Simulation summary

- Si3N4 (#176), structure type: β-Si3N4, biaxial loading, εxx = εyy > 0, σzz = 0, z ⊥ (10-10): DFT (r2SCAN) (remark: not checked against measurements) ideal strength normalized by the biaxial modulus 0.087